At the HSE06 level, CuPdCo4 (No. 174) (-0.8% strain applied along the [11-20] axis) shows a calculated band gap Eg of 0.00 eV.

At the HSE06+D3(BJ) level, LaH2Br (No. 166) shows a calculated direct band gap of 3.539 eV and a hole effective mass (harmonic mean over directions) of 0.459 m₀.